r2SCAN gives Al2Cu (I4/mmm) (at 6 GPa) a DOS near EF (about ±0.2 eV) of 0.349 states/eV per atom.
LDA predicts that NbSnSe2Te2 (P2/m) (on the lattice of NbPtSe2Te2) (remark: doubtful: it relaxed to a cell whose proportions differ from the given one's by over 8%) has a DOS near EF (about ±0.2 eV) of 0.471 states/eV per atom.
PBE gives WMo3C4 (Pmm2) (+0.8% biaxial strain in the (001) plane) a DOS near EF (about ±0.2 eV) of 0.205 states/eV per atom, a strain energy of 3.228 meV atom⁻¹ and an average of the two in-plane principal stresses (tension taken as positive) of 6.198 GPa.
PBE+rVV10L predicts that Co4HfZrSi4 (C2/m) (-1.6% biaxial strain in the (001) plane) has a DOS near EF (about ±0.2 eV) of 0.521 states/eV per atom.
PBEsol gives Ta2CoCuSn2 (P3m1) (on the lattice of Hf2CoCuSn2) (remark: doubtful) a DOS near EF (about ±0.2 eV) of 0.462 states/eV per atom.
r2SCAN gives WMo3N4 (P2/m) (+1% uniaxial strain along [010]) a DOS near EF (about ±0.2 eV) of 0.418 states/eV per atom.
LDA predicts that PbSiGe2 (P-4m2) (+0.5% biaxial strain in the (001) plane) has a DOS near EF (about ±0.2 eV) of 0.045 states/eV per atom, a strain energy of 0.396 meV atom⁻¹ and an average of the two in-plane principal stresses (tension taken as positive) of 0.539 GPa.
PBE predicts that HgSiN2 (P3m1) (-1.2% biaxial strain in the (11-20) plane) (remark: doubtful) has a DOS near EF (about ±0.2 eV) of 0.070 states/eV per atom.
revPBE gives a two-dimensional crystal of Nb2S3Se a DOS near EF (about ±0.2 eV) of 0.825 states/eV per atom.
PBEsol predicts that nickel (Fm-3m) has a DOS near EF (about ±0.2 eV) of 1.607 states/eV per atom, an average Fermi velocity of 2.937 10⁵ m/s, a spin polarization near EF of -78.65 %, a GH of 107.2 GPa, a modulus of elasticity (Hill average) of 278.3 GPa and an elastic tensor component C11 of 317.2 GPa. Experimentally, it has a shear modulus of 76 GPa (electroformed), a Young's modulus of 214 GPa (cold drawn) and a C11 of 246.5 GPa (fcc).
r2SCAN+rVV10 gives RuNi (P4/mmm) (+3% shear strain between [001] and [100]) a DOS near EF (about ±0.2 eV) of 1.206 states/eV per atom, an average Fermi velocity of 4.112 10⁵ m/s, a strain energy of 6.510 meV atom⁻¹ and a stress in shear of 5.845 GPa.
PBEsol predicts that RuO2 (P42/mnm) (+0.5% uniaxial strain along [001]) has a DOS near EF (about ±0.2 eV) of 0.553 states/eV per atom, a strain energy of 0.329 meV atom⁻¹ and a uniaxial tensile stress (negative in compression) of 2.080 GPa.
PBE+D3 predicts that BiSbTe3 (Cm) (remark: doubtful) has a DOS near EF (about ±0.2 eV) of 0.048 states/eV per atom.
optB88-vdW predicts that CsCl-type ruthenium monosilicide (Pm-3m) (-1% biaxial strain in the (001) plane) has a DOS near EF (about ±0.2 eV) of 0.138 states/eV per atom, a strain energy of 4.483 meV atom⁻¹ and an average of the two in-plane principal stresses (tension taken as positive) of -5.553 GPa.
LDA predicts that WSnTe4 (P3m1) (at 1.5 GPa) (remark: doubtful: the result may have an error that comes from the set-up or the analysis) has a DOS near EF (about ±0.2 eV) of 0.554 states/eV per atom.
PBEsol predicts that NbTi3Si4 (Pm) has a DOS near EF (about ±0.2 eV) of 0.481 states/eV per atom.